Computed values

With HSE06 on r2SCAN geometries, we obtain for an O atom (bonded to 2 Ga and 1 Zn; 3.94 Å from the defect) at an O vacancy holding two H (charge +2; as one H on metal and a hydroxyl; the missing O was bonded to 2 In and 2 Zn; nearest metals Zn at 1.9 Å, Zn at 2.0 Å, In at 2.3 Å, In at 2.7 Å and Ga at 3.5 Å) in low-density amorphous InGaZnO4 (5.24 g/cm³) (remark: such values missed their lab check; a learned potential made the glass) a C_Q(¹⁷O) of 5.95 MHz.